First-principles data

1. O3 Sr1 Ti1 (Pm-3m, #221), cubic perovskite, (110)[001] shear, remaining stress components relaxed: r²SCAN (remark: in r2SCAN the structure is unstable, or nearly so, even before it's strained) shear stress (true) at 42% applied shear strain 40.2 GPa, shear stress (true) at 45.5% applied shear strain 40.1 GPa, shear stress (true) at 49% applied shear strain 39.4 GPa, shear stress (true) at 52.5% applied shear strain 38.2 GPa
2. W (Im-3m), in shear on (110) along [1-11], other stresses relaxed: r²SCAN shear stress (true) at 21% applied shear strain 18.4 GPa
3. Mo (Im-3m, #229), under (110)[1-10] shear, all other stress components relaxed: RPBE shear stress (true) at 17.5% applied shear strain 16.7 GPa, shear stress (true) at 18.4% applied shear strain 16.2 GPa, shear stress (true) at 19.2% applied shear strain 15.4 GPa, shear stress (true) at 21% applied shear strain 13.6 GPa
4. Si (Fd-3m, #227), periodically ordered alloy containing 1 As_Si per 32 Si lattice sites, charge-neutral Si31As cell with I-43m symmetry, sheared on the (111) plane in the [11-2] direction, remaining stresses relaxed to zero: r²SCAN shear stress (true) at 1.4% applied shear strain 0.60 GPa, shear stress (true) at 3.5% applied shear strain 1.49 GPa, shear stress (true) at 7% applied shear strain 2.68 GPa, shear stress (true) at 10.5% applied shear strain 4.01 GPa, shear stress (true) at 14% applied shear strain 5.41 GPa, shear stress (true) at 17.5% applied shear strain 6.64 GPa
5. Al1 N1 (P63mc, #186), periodically ordered alloy containing 1 Sc_Al per 8 Al lattice sites, wurtzite-type, uncharged Al7ScN8 cell in space group P3m1, under pure shear stress along [-12-10] on (10-10), remaining stresses relaxed: r²SCAN shear stress (true) at 21% applied shear strain 14.0 GPa, shear stress (true) at 24.5% applied shear strain 13.6 GPa
6. N1 Ti1 (Fm-3m, #225), under (110)[001] shear, all other stress components relaxed: RPBE (remark: past the first instability in r2SCAN) shear stress (true) at 31.5% applied shear strain 50.6 GPa, shear stress (true) at 35% applied shear strain 54.3 GPa, shear stress (true) at 38.5% applied shear strain 55.8 GPa, shear stress (true) at 42% applied shear strain 53.8 GPa
7. Mo1 Si2 (I4/mmm, #139), C11b, [100](013) shear, all other σij = 0: PBEsol shear stress (true) at 21% applied shear strain 29.4 GPa, shear stress (true) at 22.8% applied shear strain 28.5 GPa, shear stress (true) at 24.5% applied shear strain 25.7 GPa
8. InP (F-43m), in shear on (001) along [100], other stresses relaxed: PBEsol shear stress (true) at 21% applied shear strain 8.39 GPa, shear stress (true) at 24.5% applied shear strain 9.17 GPa, shear stress (true) at 28% applied shear strain 9.42 GPa, shear stress (true) at 31.5% applied shear strain 9.40 GPa, shear stress (true) at 35% applied shear strain 8.28 GPa
9. Ni (Fm-3m, #225), under (110)[1-10] shear, all other stress components relaxed: RPBE shear stress (true) at 19.2% applied shear strain 6.16 GPa, shear stress (true) at 21% applied shear strain 5.87 GPa
10. N1 Ta1 (P-6m2, #187), WC-type, (0001)[1-100] shear under constant 2 GPa hydrostatic tension, other stress components relaxed, stress and strain relative to the hydrostatic state: RPBE shear stress (true) at 15.1% applied shear strain 24.1 GPa, shear stress (true) at 16.3% applied shear strain 23.7 GPa, shear stress (true) at 17.5% applied shear strain 23.2 GPa
11. N1 Zr1 (Fm-3m, #225), under (111)[11-2] shear, all other stress components relaxed: RPBE (remark: past the first instability in r2SCAN) shear stress (true) at 28% applied shear strain 33.3 GPa, shear stress (true) at 31.5% applied shear strain 34.6 GPa, shear stress (true) at 35% applied shear strain 35.4 GPa, shear stress (true) at 38.5% applied shear strain 35.7 GPa, shear stress (true) at 42% applied shear strain 35.9 GPa, shear stress (true) at 45.5% applied shear strain 35.7 GPa
12. Li1 Nb1 O3 (R3c, #161), structure type LiNbO3, shear plane (0001), shear direction [2-1-10], other σij = 0: r²SCAN shear stress (true) at 1.4% applied shear strain 0.83 GPa, shear stress (true) at 3.5% applied shear strain 2.10 GPa, shear stress (true) at 7% applied shear strain 4.30 GPa, shear stress (true) at 10.5% applied shear strain 6.13 GPa, shear stress (true) at 12.2% applied shear strain 6.80 GPa, shear stress (true) at 14% applied shear strain 7.12 GPa
13. Ag (Fm-3m, #225), under (001)[100] shear, all other stress components relaxed: r²SCAN shear stress (true) at 1.4% applied shear strain 0.58 GPa, shear stress (true) at 3.5% applied shear strain 1.44 GPa, shear stress (true) at 7% applied shear strain 2.61 GPa, shear stress (true) at 8.8% applied shear strain 2.93 GPa, shear stress (true) at 10.5% applied shear strain 3.11 GPa, shear stress (true) at 11.4% applied shear strain 3.08 GPa
14. N4 Si3 (P63/m, #176), β-Si3N4-type phase, (10-10)[-12-10] slip system, shear with all other strains free to relax: PBEsol shear stress (true) at 1.4% applied shear strain 1.52 GPa, shear stress (true) at 3.5% applied shear strain 3.76 GPa, shear stress (true) at 7% applied shear strain 7.41 GPa, shear stress (true) at 10.5% applied shear strain 10.9 GPa, shear stress (true) at 14% applied shear strain 14.3 GPa, shear stress (true) at 17.5% applied shear strain 17.6 GPa
15. Au (Fm-3m, #225), under (111)[11-2] shear, all other stress components relaxed: r²SCAN (remark: so low a stress is rough, and there may be a later peak) shear stress (true) at 1.4% applied shear strain 0.17 GPa, shear stress (true) at 3.5% applied shear strain 0.37 GPa, shear stress (true) at 7% applied shear strain 0.52 GPa, shear stress (true) at 8.8% applied shear strain 0.54 GPa, shear stress (true) at 10.5% applied shear strain 0.52 GPa, shear stress (true) at 14% applied shear strain 0.46 GPa
16. C (Fd-3m, #227), under (110)[001] shear, all other stress components relaxed: PBEsol shear stress (true) at 1.4% applied shear strain 8.03 GPa, shear stress (true) at 3.5% applied shear strain 20.0 GPa, shear stress (true) at 7% applied shear strain 39.6 GPa, shear stress (true) at 10.5% applied shear strain 58.1 GPa, shear stress (true) at 14% applied shear strain 74.8 GPa, shear stress (true) at 17.5% applied shear strain 87.9 GPa
17. WSi2 (I4/mmm), C11b structure, in shear on (001) along [110], other stresses relaxed: RPBE shear stress (true) at 1.4% applied shear strain 2.75 GPa, shear stress (true) at 3.5% applied shear strain 6.83 GPa, shear stress (true) at 7% applied shear strain 13.2 GPa, shear stress (true) at 10.5% applied shear strain 19.0 GPa, shear stress (true) at 14% applied shear strain 24.3 GPa, shear stress (true) at 17.5% applied shear strain 28.6 GPa
18. SiC (P63mc), 4H polytype, in shear on (0001) along [2-1-10], other stresses relaxed: RPBE shear stress (true) at 21% applied shear strain 26.7 GPa, shear stress (true) at 24.5% applied shear strain 29.0 GPa, shear stress (true) at 28% applied shear strain 30.5 GPa, shear stress (true) at 31.5% applied shear strain 30.7 GPa, shear stress (true) at 33.2% applied shear strain 30.5 GPa
19. Pt (Fm-3m, #225), under (110)[001] shear, all other stress components relaxed: RPBE (remark: sensitive to the electronic smearing) shear stress (true) at 1.4% applied shear strain 0.73 GPa, shear stress (true) at 3.5% applied shear strain 1.80 GPa
20. Ga2 O3 (C2/m, #12), monoclinic β-gallia structure with a > c > b and β = 104°, sheared along [010] on (001), all other stresses zero: PBEsol shear stress (true) at 1.4% applied shear strain 0.67 GPa, shear stress (true) at 3.5% applied shear strain 1.64 GPa, shear stress (true) at 7% applied shear strain 3.06 GPa, shear stress (true) at 8.8% applied shear strain 3.58 GPa, shear stress (true) at 10.5% applied shear strain 3.79 GPa, shear stress (true) at 11.4% applied shear strain 3.66 GPa
21. As1 Ga1 (F-43m, #216), periodically ordered alloy containing 1 C_Ga per 8 Ga lattice sites, charge-neutral Ga7CAs8 cell with F-43m symmetry, sheared on the (111) plane in the [11-2] direction, remaining stresses relaxed to zero: PBEsol shear stress (true) at 1.4% applied shear strain 0.44 GPa, shear stress (true) at 3.5% applied shear strain 1.05 GPa, shear stress (true) at 7% applied shear strain 1.96 GPa, shear stress (true) at 10.5% applied shear strain 2.72 GPa, shear stress (true) at 14% applied shear strain 3.28 GPa, shear stress (true) at 17.5% applied shear strain 3.65 GPa
22. O2 Zr1 (P42/nmc, #137), tetragonal structure, in shear on (011) along [100], other stresses relaxed: r²SCAN shear stress (true) at 5.2% applied shear strain -0.53 GPa, shear stress (true) at 7% applied shear strain -2.67 GPa
23. Ga1 N1 (P63mc, #186), periodically ordered alloy containing 1 Al_Ga per 4 Ga lattice sites, wurtzite-derived Ga3AlN4 cell in P3m1, no net charge, (0001) planes fully occupied by aluminum, shear loading along [-12-10] on (10-10), relaxed so that only the applied shear stress remains: r²SCAN shear stress (true) at 1.4% applied shear strain 1.65 GPa, shear stress (true) at 3.5% applied shear strain 4.13 GPa, shear stress (true) at 7% applied shear strain 8.12 GPa, shear stress (true) at 10.5% applied shear strain 11.7 GPa, shear stress (true) at 14% applied shear strain 14.9 GPa, shear stress (true) at 17.5% applied shear strain 17.5 GPa
24. Ge (Fd-3m, #227), periodically ordered alloy containing 1 Mg_Ge per 16 Ge lattice sites, charge-neutral Ge15Mg cell with F-43m symmetry, sheared on the (111) plane in the [11-2] direction, remaining stresses relaxed to zero: RPBE shear stress (true) at 1.4% applied shear strain 0.29 GPa, shear stress (true) at 3.5% applied shear strain 0.72 GPa, shear stress (true) at 7% applied shear strain 1.43 GPa, shear stress (true) at 10.5% applied shear strain 2.12 GPa, shear stress (true) at 14% applied shear strain 2.73 GPa, shear stress (true) at 17.5% applied shear strain 3.22 GPa
25. Al (Fm-3m), in shear on (110) along [001], other stresses relaxed: PBEsol shear stress (true) at 1.4% applied shear strain 0.52 GPa, shear stress (true) at 3.5% applied shear strain 1.29 GPa, shear stress (true) at 7% applied shear strain 2.56 GPa, shear stress (true) at 10.5% applied shear strain 3.86 GPa, shear stress (true) at 14% applied shear strain 5.06 GPa, shear stress (true) at 17.5% applied shear strain 6.21 GPa
26. Nb (Im-3m, #229), under (112)[-1-11] shear, all other stress components relaxed: PBEsol shear stress (true) at 14% applied shear strain 5.56 GPa, shear stress (true) at 17.5% applied shear strain 6.65 GPa, shear stress (true) at 19.2% applied shear strain 6.94 GPa, shear stress (true) at 21% applied shear strain 7.01 GPa, shear stress (true) at 22.8% applied shear strain 6.78 GPa, shear stress (true) at 24.5% applied shear strain 6.24 GPa
27. La2 O3 (P-3m1, #164), A-type structure, in shear on (0001) along [-12-10], other stresses relaxed: PBEsol (remark: the indices depend on the axes' setting, which may be turned 180° about c from the usual one) shear stress (true) at 21% applied shear strain 4.95 GPa, shear stress (true) at 24.5% applied shear strain 4.86 GPa
28. Ta (Im-3m, #229), shear plane (112), shear direction [-1-11], constant isotropic confining pressure 4 GPa, all other stresses relaxed, stress and strain zeroed after pressurization: PBEsol (remark: past the first instability in r2SCAN) shear stress (true) at 17.5% applied shear strain 7.31 GPa, shear stress (true) at 19.8% applied shear strain 7.44 GPa, shear stress (true) at 21% applied shear strain 7.42 GPa, shear stress (true) at 22.8% applied shear strain 7.18 GPa, shear stress (true) at 24.5% applied shear strain 6.60 GPa
29. Ir (Fm-3m, #225), under (111)[-1-12] shear, all other stress components relaxed: r²SCAN shear stress (true) at 1.4% applied shear strain 3.04 GPa, shear stress (true) at 3.5% applied shear strain 7.76 GPa, shear stress (true) at 7% applied shear strain 15.5 GPa, shear stress (true) at 10.5% applied shear strain 22.4 GPa, shear stress (true) at 14% applied shear strain 27.8 GPa
30. Hf1 O2 (P21/c, #14), monoclinic baddeleyite phase, a < b < c, β = 100°, sheared on the (110) plane in the [001] direction, other stresses relaxed to zero: PBEsol shear stress (true) at 15.8% applied shear strain 12.4 GPa, shear stress (true) at 16.6% applied shear strain 12.2 GPa
31. Ti (P63/mmc, #194), under (0001)[2-1-10] shear, all other stress components relaxed: r²SCAN (remark: in r2SCAN the structure is unstable, or nearly so, even before it's strained; sensitive to the electronic smearing) shear stress (true) at 21% applied shear strain 6.04 GPa
32. Cu (Fm-3m, #225), shear plane (111), shear direction [11-2], constant isotropic confining pressure 4 GPa, all other stresses relaxed, stress and strain zeroed after pressurization: PBEsol shear stress (true) at 1.4% applied shear strain 0.56 GPa, shear stress (true) at 3.5% applied shear strain 1.27 GPa, shear stress (true) at 7% applied shear strain 2.12 GPa, shear stress (true) at 10.5% applied shear strain 2.57 GPa, shear stress (true) at 12.2% applied shear strain 2.64 GPa, shear stress (true) at 14% applied shear strain 2.65 GPa